(10$\bar{1}$0) rhombohedral LaNaSe$_{2}$ surface (space group R$\bar{3}$m), 12.5-Å-thick slab
functional: TASK
valence band maximum below the vacuum level: 4.78 eV

(100) orthorhombic Zn$_{2}$Pd$_{5}$Si surface (space group Pbam), 13.4-Å-thick slab
functional: HSE12s
calculated band-gap energy: 0.00 eV

hexagonal MoTa$_{2}$N$_{3}$ (space group P$\bar{6}$2m), neutral antisite Ta on the Mo sublattice, periodic cell with 36 atoms
functional: HISS
remark: doubtful: the cells may differ in a second way, such as a distortion that only some of them made, so their differences needn't come from the stated change
density of electronic states g(E) within roughly 0.4 eV on either side of the Fermi level: 0.188 states/eV per atom

Zr2Zn3Al3 (space group Pmmm), neutral Zn-on-Zr antisite, 32-atom cell, from the pure elements
functional: HSE06 hybrid DFT
remark: doubtful: it includes the strain energy of another functional's geometry
E$_{form}$: 3.23 eV

orthorhombic Al$_{5}$NiPdCa (space group Imm2), neutral vacant Ca site, supercell size: 32 atoms, reference: pure elements
functional: r2SCAN meta-GGA
E$_{form}$: 3.62 eV

tetragonal Al$_{2}$Ir$_{3}$Mn (space group P4/mmm), neutral vacant Mn site, supercell size: 24 atoms, reference: pure elements
functional: DFT-LDA
remark: doubtful: it includes the strain energy of another functional's geometry
E$_{form}$: 2.24 eV

(110) tetragonal AgAu$_{8}$ surface (space group I4/mmm), 6.1-Å-thick slab
functional: MS0
remark: doubtful: it includes the strain energy of another functional's geometry
surface energy per unit area: 1.09 J m⁻²

(10$\bar{1}$0) hexagonal Bi$_{2}$Ca$_{3}$Sb surface (space group P6$_{3}$/mcm), 7.2-Å-thick slab
functional: vdW-DF-cx
calculated band-gap energy: 0.00 eV

Zr4AsSe3S2 (space group C2/m)
functional: HSE12s
density of electronic states g(E) within roughly 0.4 eV on either side of the Fermi level: 0.321 states/eV per atom

chalcopyrite AlCuSe$_{2}$, Pt-on-Cu substitution, substitution level 1/8
functional: mBJ
total spin magnetic moment of the cell: 1 μB
highest spin magnetic moment among all atomic sites: 0.479 μB

Ti$_{3}$MgO$_{6}$, film with its surfaces parallel to the (11$\bar{2}$0) planes, ca. 8 Å thick, in the ordered crystal's own setting
functional: HSE06 hybrid DFT
electron affinity (EA): 3.67 eV

rhombohedral SnGe$_{3}$Si$_{10}$ (space group R3m), neutral vacant Si site (site 4 of 10), periodic cell with 42 atoms
functional: HSE06 hybrid DFT
density of electronic states g(E) within roughly 0.4 eV on either side of the Fermi level: 0.113 states/eV per atom

cubic Al$_{2}$Fe (space group Fd$\bar{3}$m), Sn-on-Al substitution (14-fold site), substitution level 1/16
functional: PBEsol+DMFT
largest persistent d-electron local moment in the paramagnet: 0.370 μB
largest instantaneous d-shell moment m$_{inst}$: 1.705 μB

(001) tetragonal In$_{2}$IrO$_{6}$ surface (space group P4$_{2}$/mnm), 14.7-Å-thick slab
functional: HSE06 hybrid DFT
remark: doubtful: it includes the strain energy of another functional's geometry
surface energy per unit area: 1.52 J m⁻²

tetragonal Pt$_{2}$IrZr (space group P4/mmm), Hf-on-Zr substitution, substitution level 1/8
functional: SevenNet-0 (machine-learned potential)
substitution energy: -0.43 eV

(001) orthorhombic NiBaGe surface (space group Cmce), 15.4-Å-thick slab
functional: DFT (PBEsol)
surface energy per unit area: 1.16 J m⁻²

monoclinic Al$_{5}$Ag$_{4}$Ni (space group Pm)
functional: HSE06 hybrid DFT
density of electronic states g(E) within roughly 0.4 eV on either side of the Fermi level: 0.209 states/eV per atom

(100) orthorhombic RbCs$_{2}$I$_{3}$ surface (space group Immm), 10.6-Å-thick slab
functional: DFT (PBEsol)
valence band maximum below the vacuum level: 5.22 eV

Zr4SnSe5Te5 (space group P3m1), Sb substituting for Te (site 5 of 5), 1 in 15
functional: r2SCAN meta-GGA
density of electronic states g(E) within roughly 0.4 eV on either side of the Fermi level: 0.246 states/eV per atom

Hf8C4N3 (space group C2/m), Nb substituting for Hf (next to 4 C and 1 N), 1 in 16
functional: DFT (PBEsol)
substitution energy: 0.60 eV

(110) tetragonal Ga$_{5}$Ni$_{4}$Ru surface (space group P4/mmm), 6.2-Å-thick slab
functional: r2SCAN+rVV10
surface energy per unit area: 1.58 J m⁻²

monoclinic GeSi$_{3}$C$_{3}$Sn (space group Pm)
functional: HSE06 hybrid DFT
density of electronic states g(E) within roughly 0.4 eV on either side of the Fermi level: 0.036 states/eV per atom

monoclinic SnSi$_{3}$ (space group Pm), Sb-on-Sn substitution (site 3 of 3), substitution level 1/6
functional: r2SCAN meta-GGA
a: 7.019 Å
b lattice parameter: 4.019 Å
unit-cell parameter c: 9.884 Å
⟨d⟩ from the doped site to its 4 NNs: 2.667 Å
relative change in mean atomic volume: -0.274 %

tetragonal SnGa$_{3}$Pd$_{4}$Ca$_{2}$ (space group P$\bar{4}$m2), neutral vacant Ga site (4-fold site), supercell size: 30 atoms, reference: pure elements
functional: r2SCAN meta-GGA
E$_{form}$: 1.29 eV

tetragonal AlZnTi$_{2}$ (space group P4/mmm)
functional: DFT-LDA
remark: doubtful: it includes the strain energy of another functional's geometry
enthalpy of formation: -0.32 eV atom⁻¹

Cs2MoOCl5 (space group I4mm)
functional: r2SCAN meta-GGA
a: 7.258 Å
unit-cell parameter c: 10.35 Å

IrPdGe2 (space group Pmn21)
functional: DFT (PBEsol)
enthalpy of formation: -0.45 eV atom⁻¹

(110) tetragonal Sn$_{2}$Pb$_{3}$SeTe$_{4}$ surface (space group I4/mmm), 12.6-Å-thick slab
functional: HSE06 hybrid DFT
calculated band-gap energy: 0.88 eV

(11$\bar{2}$0) rhombohedral NbTaC$_{2}$ surface (space group R3m), 9.3-Å-thick slab
functional: DFT (PBEsol)
surface energy per unit area: 3.65 J m⁻²

BaCaPt (space group P4/nmm), (100) surface, 11.8 Å film
functional: PET-OMat-S (machine-learned potential)
surface energy per unit area: 0.32 J m⁻²

rhombohedral SnInI$_{3}$ (space group R$\bar{3}$)
functional: SCAN
remark: doubtful: it includes the strain energy of another functional's geometry
enthalpy of formation: -0.61 eV atom⁻¹

rhombohedral TaLaBa$_{2}$O$_{6}$ (space group R$\bar{3}$), Hf-on-La substitution, substitution level 1/4
functional: r2SCAN meta-GGA
substitution energy: 0.94 eV